1. GaAl₂As₃ (space group P3m1), -1.2% biaxial strain in the (0001) plane: GFN1-xTB (tight binding) E_strained − E_unstrained 2.681 meV per atom, average in-plane stress (σ_xx + σ_yy)/2 (tensile > 0) -1.618 GPa
2. CaCdZn₂O₄ (space group Amm2): r²SCAN directionally averaged hole effective mass (harmonic mean) 0.737 m₀
3. Sc₃In₂GaN₆ (space group R3): r²SCAN volume 14.1 A^3/atom
4. ZrSnSe₄ (space group P2/m), -3% biaxial strain in the (100) plane: PBE+D3(BJ) (remark: doubtful: the k-mesh, or the interpolation on it, may be too coarse) N(E) within ~0.2 eV of E_F 0.229 states/eV per atom